Crystal & System & Theory & Remark & Trap charge state in equilibrium with EF at Ev of 4H-SiC [e] & Stable charge q for a Fermi energy at the 4H-SiC conduction-band edge [e] \\
\hline
H_i near the SiO2/4H-SiC(0001) and (000-1) interfaces (structure model 3) & 2.0 Å into the amorphous SiO2 from interface 2, the C face, (000-1), of 4H-SiC against SiO2, bonded to 1 C at charge +1, bonded to 1 C at charge -1 & HISS & one site in one model; shallow levels aren't counted; includes a wider rearrangement of the stack; its depth differs with its charge & 1 & -1 \\